Calculated properties

optB88-vdW//rev-vdW-DF2 run on reaction Ti(N(CH3)2)2Cl2* → Ti(N(CH3)2)Cl2* + N(CH3)2* on Si-terminated C54-TiSi2(111) precovered with 3.7 N(CH3)2 per nm², 1.36 nm² cell (remark: the same calculation in rev-vdW-DF2 missed its lab check on clean surfaces' barriers; the barrier may be too high, as the path starts above the reactants' lowest state; the layer rearranges into a higher form than its reference, and a lower one may exist) finished: intrinsic activation energy of the surface step, from the adsorbed reactant = 2.41 eV, saddle-point energy with respect to the gaseous reactant = 1.73 eV
rev-vdW-DF2 run on reaction Al(CH3CH(CH2)CH3)2(Cp)* → Al(CH3CH(CH2)CH3)(Cp)* + CH3CH(CH2)CH3* on Al-terminated RuAl(100) (remark: this method missed its lab check; an adsorbate's ring lies on the surface, and has nearly left its metal) finished: intrinsic activation energy of the surface step, from the adsorbed reactant = 0.74 eV
RPBE//rev-vdW-DF2 run on dissociation of adsorbed Nb(CH3)3Cl2 into adsorbed Nb(CH2)(CH3)2Cl2 and H on the I-covered, Si-terminated NbSi2(10-12) surface (5.2 I nm⁻²), in-plane cell area 1.53 nm² (remark: the reactant is unbound in this method, so this means little) finished: intrinsic activation energy of the surface step, from the adsorbed reactant = 1.92 eV
r2SCAN+rVV10//rev-vdW-DF2 run on *AlH(CH3)Cl → *Al(CH3)Cl + *H on Ni2Al3(10-11) (Al-terminated) (remark: the same calculation in rev-vdW-DF2 missed its lab check) finished: intrinsic activation energy of the surface step, from the adsorbed reactant = 0.53 eV, saddle-point energy with respect to the gaseous reactant = -1.92 eV
rev-vdW-DF2 run on the reaction cyclo[CH2CH2CH2CH2CHCH]* → cyclo[CH2CH2CH2CHCHCH]* + H* on Ir(100) (remark: this method missed its lab check) finished: intrinsic activation energy of the surface step, from the adsorbed reactant = 0.24 eV, saddle-point energy with respect to the gaseous reactant = -1.55 eV
RPBE//rev-vdW-DF2 run on CH3CO(ads) → CH2CO(ads) + H(ads) on the Pt(111) surface finished: intrinsic activation energy of the surface step, from the adsorbed reactant = 1.02 eV
optB88-vdW//rev-vdW-DF2 run on dissociation of adsorbed PH2 into adsorbed PH and H on Mo/Si-terminated tetragonal MoSi2(110) (remark: the same calculation in rev-vdW-DF2 missed its lab check; the saddle is mainly another motion than the bond's breaking) finished: intrinsic activation energy of the surface step, from the adsorbed reactant = 0.60 eV
r2SCAN+rVV10//rev-vdW-DF2 run on reaction Al(CH3)3* → Al(CH3)2* + CH3* on Al-terminated γ-TiAl(110) precovered with 8.8 CH3 per nm², 1.37 nm² cell (remark: the same calculation in rev-vdW-DF2 missed its lab check on clean surfaces' barriers; the surface itself rearranges; an adsorbed state may be short-lived; it may split as it lands; the layer has a lower arrangement that the search missed; the saddle has no imaginary mode on a rigid slab; the layer rearranges into a higher form than its reference, and a lower one may exist; the search may have missed a lower arrangement of the layer; may include a further rebuilding of the surface; the layer is metastable; the slab's lower magnetic state isn't used) finished: intrinsic activation energy of the surface step, from the adsorbed reactant = 1.53 eV
optB88-vdW//rev-vdW-DF2 run on the reaction Ta(CH3)3Cl2* → Ta(CH3)3Cl* + Cl* on Si-terminated TaSi2(10-12) precovered with 6.5 CH3 per nm², 1.53 nm² cell (remark: the same calculation in rev-vdW-DF2 missed its lab check on clean surfaces' barriers; the surface itself rearranges; the saddle has no imaginary mode on a rigid slab; the layer rearranges into a higher form than its reference, and a lower one may exist) finished: intrinsic activation energy of the surface step, from the adsorbed reactant = 1.96 eV
optB88-vdW//rev-vdW-DF2 run on surface reaction Ta(HF)(NH)* → Ta(NH)* + HF* on the N termination of ε-phase TaN(10-11) (remark: the same calculation in rev-vdW-DF2 missed its lab check; freeing the products takes more than this barrier; a reactant or product has no intact minimum; further bonds break past the saddle) finished: intrinsic activation energy of the surface step, from the adsorbed reactant = 0.09 eV
optB88-vdW//rev-vdW-DF2 run on surface reaction AlClI* → AlCl* + I* over θ-CuAl2(101) (Al/Cu termination) (remark: the same calculation in rev-vdW-DF2 missed its lab check) finished: intrinsic activation energy of the surface step, from the adsorbed reactant = 0.29 eV
rev-vdW-DF2 run on the reaction CHNH2* → CHNH* + H* on Al-terminated NiAl(100) (remark: this method missed its lab check) finished: intrinsic activation energy of the surface step, from the adsorbed reactant = 0.87 eV
optB88-vdW//rev-vdW-DF2 run on splitting of Rh(C2H4)2* into co-products Rh(C2H4)* and C2H4* on the (100) face of rhodium (remark: the same calculation in rev-vdW-DF2 missed its lab check) finished: intrinsic activation energy of the surface step, from the adsorbed reactant = 0.21 eV
optB88-vdW//rev-vdW-DF2 run on the reaction SiICH2CHCH2* → CH2CHCH2* + SiI* on Ni/Si-terminated NiSi(010) (axes b < a < c) (remark: the same calculation in rev-vdW-DF2 missed its lab check; the saddle has no imaginary mode on a rigid slab; the barrier may be too low, as DFT didn't follow the whole path) finished: intrinsic activation energy of the surface step, from the adsorbed reactant = 1.03 eV
RPBE//rev-vdW-DF2 run on N(CH3)2 ligand loss, Mo((CH3)3CN)2(N(CH3)2)2* → Mo((CH3)3CN)2(N(CH3)2)* + N(CH3)2*, on the (321) surface of molybdenum carrying 9.0 preadsorbed NH per nm², 1.67 nm² cell (remark: the layer rearranges into a higher form than its reference, and a lower one may exist; it may split as it lands; the search may have missed a lower arrangement of the layer; the reactant is unbound in this method, so this means little) finished: intrinsic activation energy of the surface step, from the adsorbed reactant = 0.48 eV
r2SCAN+rVV10//rev-vdW-DF2 run on OH* → H* + O* on Si-terminated tetragonal WSi2(112) with 14.5 O/nm² precoverage, 1.24 nm² cell (remark: the same calculation in rev-vdW-DF2 missed its lab check on clean surfaces' barriers; the surface itself rearranges; the layer rearranges into a higher form than its reference, and a lower one may exist; the layer has a lower arrangement that the search missed; the layer rearranges into a lower form than its reference; may include a further rebuilding of the surface) finished: intrinsic activation energy of the surface step, from the adsorbed reactant = 2.04 eV
rev-vdW-DF2 run on reaction Ru(C2H5)Cp(CO)2* → Ru(C2H5)(CO)2* + (Cp)* on Ru(10-11) (remark: this method missed its lab check; DFT didn't follow the whole path) finished: intrinsic activation energy of the surface step, from the adsorbed reactant = 0.24 eV, saddle-point energy with respect to the gaseous reactant = -3.35 eV
RPBE//rev-vdW-DF2 run on reaction Al(N(CH3)2)I* → AlI* + N(CH3)2* on Al/Cu-terminated η2-CuAl(001) (axes b < c < a) (remark: a lower path, on which other bonds change too, may exist) finished: intrinsic activation energy of the surface step, from the adsorbed reactant = 1.06 eV
RPBE//rev-vdW-DF2 run on reaction Sc(MeCp)* → Sc(cyclo[C(CH2)CHCHCHCH])* + H* on Sc/Si-terminated ScSi(010) (axes c < a < b) (remark: the barrier may be too low, as DFT didn't follow the whole path) finished: intrinsic activation energy of the surface step, from the adsorbed reactant = 0.65 eV
rev-vdW-DF2 run on surface reaction SiHCl3_ad → SiHCl2_ad + Cl_ad on Si-terminated Mo3Si(110) in the presence of 7.4 coadsorbed Br per nm², 1.35 nm² cell (remark: this method missed its lab check on clean surfaces' barriers; the barrier may be too high, as the path starts above the reactants' lowest state; the layer rearranges into a higher form than its reference, and a lower one may exist; a lower path may have been missed) finished: intrinsic activation energy of the surface step, from the adsorbed reactant = 2.23 eV, saddle-point energy with respect to the gaseous reactant = 1.91 eV
optB88-vdW//rev-vdW-DF2 run on reaction AlH3(N(CH3)3)* → AlH2(N(CH3)3)* + H* on Al-terminated Al3Ta(110) precovered with 7.2 Br per nm², 1.4 nm² cell (remark: the same calculation in rev-vdW-DF2 missed its lab check on clean surfaces' barriers; the surface itself rearranges; the layer has a lower arrangement that the search missed; may include a further rebuilding of the surface) finished: intrinsic activation energy of the surface step, from the adsorbed reactant = 1.00 eV
optB88-vdW//rev-vdW-DF2 run on the reaction Hf(NH3)Cl2* → Hf(NH3)Cl* + Cl* on Hf/N-terminated HfN(100) (remark: the same calculation in rev-vdW-DF2 missed its lab check) finished: intrinsic activation energy of the surface step, from the adsorbed reactant = 0.90 eV
optB88-vdW//rev-vdW-DF2 run on the reaction SiH2Cl2* → SiHCl2* + H* on Si-terminated MnP-type RhSi(011) (axes b < a < c) precovered with 4.4 CH2CHCH2 per nm², 1.58 nm² cell (remark: the same calculation in rev-vdW-DF2 missed its lab check on clean surfaces' barriers; the layer rearranges into a higher form than its reference, and a lower one may exist; DFT didn't follow the whole path) finished: intrinsic activation energy of the surface step, from the adsorbed reactant = 1.38 eV, E_a of the reverse step, with the products adsorbed apart as the reference = 1.50 eV, saddle-point energy with respect to the gaseous reactant = 0.88 eV, transition-state destabilization relative to the clean surface, both energies referenced to the gas (positive = less stable) = 1.36 eV
optB88-vdW//rev-vdW-DF2 run on CH3CH2O(ads) → CH3CHO(ads) + H(ads) on the Ni(111) surface (remark: the same calculation in rev-vdW-DF2 missed its lab check) finished: intrinsic activation energy of the surface step, from the adsorbed reactant = 0.95 eV
RPBE//rev-vdW-DF2 run on reaction Sc(Me-amd)3* → Sc(Me-amd)2* + Me-amd* on Al/Sc-terminated Al3Sc(111) precovered with 10.3 Sc per nm², 2.03 nm² cell, Me-amd: N,N'-dimethylacetamidinate (remark: the surface itself rearranges; the program warned about an electronic state) finished: intrinsic activation energy of the surface step, from the adsorbed reactant = 0.40 eV, saddle-point energy with respect to the gaseous reactant = -1.98 eV, transition-state destabilization relative to the clean surface, both energies referenced to the gas (positive = less stable) = -2.36 eV
optB88-vdW//rev-vdW-DF2 run on SiH3CH3(ads) → SiH2CH3(ads) + H(ads) on Si-terminated CoSi2(111) at an EtCp precoverage of 3.4 nm⁻², 1.49 nm² cell (remark: the same calculation in rev-vdW-DF2 missed its lab check on clean surfaces' barriers; the layer has a lower arrangement that the search missed; the barrier may be too high, as the path starts above the reactants' lowest state) finished: intrinsic activation energy of the surface step, from the adsorbed reactant = 1.40 eV, saddle-point energy with respect to the gaseous reactant = 0.97 eV
rev-vdW-DF2 run on Mo(NH2)I4_ads → MoI4_ads + NH2_ads on Mo2N(001) (β phase, Mo/N surface termination) (remark: this method missed its lab check; close to its periodic image, so may depend on the cell's size; only an estimate, as no saddle converged; a reactant or product has no intact minimum; further bonds break past the saddle) finished: intrinsic activation energy of the surface step, from the adsorbed reactant = 0.72 eV
r2SCAN+rVV10//rev-vdW-DF2 run on decomposition of SiH3Cl* to SiH3* + Cl* on Ru/Si-terminated RuSi(110) in the CsCl structure type, preloaded with 7.2 Cl/nm², 0.97 nm² cell (remark: the same calculation in rev-vdW-DF2 missed its lab check on clean surfaces' barriers; the layer rearranges into a higher form than its reference, and a lower one may exist; the saddle has no imaginary mode on a rigid slab; the surface itself rearranges) finished: intrinsic activation energy of the surface step, from the adsorbed reactant = 1.12 eV
optB88-vdW//rev-vdW-DF2 run on the reaction Zr(CH3O)(MeCp)2(CH3)* → Zr(cyclo[C(CH2)CHCHCHCH])(CH3O)(MeCp)(CH3)* + H* on Al-terminated D023-ZrAl3(110) (remark: the same calculation in rev-vdW-DF2 missed its lab check) finished: intrinsic activation energy of the surface step, from the adsorbed reactant = 1.64 eV, saddle-point energy with respect to the gaseous reactant = 0.17 eV
r2SCAN+rVV10//rev-vdW-DF2 run on the reaction Ni(Cp)* → Ni(cyclo[CCHCHCHCH])* + H* on Si-terminated NiSi2(111) precovered with 15.6 Ni per nm², 1.15 nm² cell (remark: the same calculation in rev-vdW-DF2 missed its lab check on clean surfaces' barriers) finished: intrinsic activation energy of the surface step, from the adsorbed reactant = 0.91 eV, E_a of the reverse step, with the products adsorbed apart as the reference = 0.16 eV